DFT results

| Compound | Space group | Case | Theory | Remark | Result |
|---|---|---|---|---|---|
| monoclinic ordered Sn₀.₇₅Ge₀.₂₅ | C2/m, #12 | - | r2SCAN | doubtful: it includes the strain energy of another functional's geometry | formation energy 0.21 eV/atom |
| rhombohedral Zn₂HfGeO₆ | R3, #146 | P = 4 GPa | PBEsol | doubtful | hole mass (harmonic mean over directions) 3.503 m_e |